Within HSE06 on r²SCAN+rVV10 geometries, rutile TiO2 (stress-free, space group P42/mnm) (remark: not checked against measurements) is found to have a calculated Eg of 3.40 eV. Within HSE06-D3(BJ)//r²SCAN+rVV10, the etch step F2(g) → F (near the surface, with no covalent bond to it) + F (on 1 B) (F2 breaking its F-F bond) on monolayer h-BN (periodic slab with a lateral area of 1.35 nm²) (remark: not checked against measurements) is found to have an E_ads = E(surface + reactant) − E(surface) − E(reactant) of 0.09 eV. Within r²SCAN+rVV10//rev-vdW-DF2, CHNC on Co(0001) (remark: the same calculation in rev-vdW-DF2 missed its lab check) is found to have a reaction energy to form it from the gases CH4, NH3 and H2 of 4.53 eV. the hydrolytic cleavage of the Si-Si bond of Si(OH)3-SiH2OH in liquid water (cluster model for Si) (extra explicit H2O: 3, medium: pure water, mechanism: associative) was studied in ωB97M-V/C-PCM//B3LYP-D4 (remark: this method missed its lab check; the change with temperature is unreliable), where its log10 of the per-bond transition state theory rate in s⁻¹ at 80 °C in pure H2O equals -5.0 and its log10 of the per-bond transition state theory rate in s⁻¹ at 160 °C in pure H2O equals -3.6.